copper zinc germanide Cu12Zn3Ge in P4/mmm / r²SCAN / reflectivity (450 nm) 51 % / reflectivity (550 nm) 67 % / reflectivity (633 nm) 83 % / reflectivity (650 nm) 85 %
CaSe4Br6 in P-1 / r²SCAN+rVV10 / hole effective mass at 7° from the b axis 1.1 m_e / effective mass of holes at 11° to the bc-plane normal 2.0 m_e / hole mass 14° off the c-axis 3.2 m_e
RuCuZn3 intermetallic in Cmcm / r²SCAN / shortest Ru–Zn bond length 2.52 Å / shortest Cu–Zn bond length 2.53 Å / nearest-neighbour Zn–Zn distance 2.58 Å
Sb2Te2Se in R3m / r²SCAN+rVV10 / energy separation between the two highest valence bands 0.45 eV
Sc8C3OS3 in R-3m / r²SCAN / shortest Sc–C bond length 2.30 Å / shortest Sc–O bond length 2.35 Å / shortest Sc–S bond length 2.59 Å
YScIr2Ga4 intermetallic in Amm2 / r²SCAN / N(EF) with SOC 0.56 per eV per atom
Sc2MnAg intermetallic in P4/mmm / r²SCAN / site-projected magnetic moment of Sc -0.22 μB / site-projected magnetic moment of Mn 3.94 μB
PdAu3Sn6 intermetallic in P3m1 / r²SCAN / mean atomic volume 23.6 Å³ per atom